Simulation summary

Crystal, Symmetry, Case, Method, Remark, Result, experiment
orthorhombic NbTiSi₂, "Immm, no. 71", "biaxial ε∥ = +0.5%, (001) plane", GGA-PBEsol, -, unit-cell edge length a 3.554 Å; b-axis length 4.497 Å; lattice constant c 7.466 Å; density ρ 5.480 g/cm³; average distance from each atom to its closest neighbor 2.565 Å; shortest Si–neighbor distance in the first coordination shell 2.553 Å, -
orthorhombic SnZrSi₂O₈, "Immm, no. 71", -, GGA-PBEsol, -, longest Zr–neighbour distance in the first coordination sphere 2.094 Å, -
rutile NbO₂, -, -, GGA-PBEsol, -, density ρ 5.968 g/cm³; average distance from each atom to its closest neighbor 2.008 Å; unit-cell edge length a 4.911 Å; lattice constant c 2.882 Å; mean distance between the niobium site and the 6 closest atoms 2.039 Å, "density 5.9 g/cm³ (rutile type), a = 4.84 Å (rutile)"
rhombohedral Ga₂In₂N₃F₃, "R3, no. 146", -, GGA-PBE, doubtful: it includes the strain energy of another functional's geometry, formation enthalpy -1.10 eV per atom, -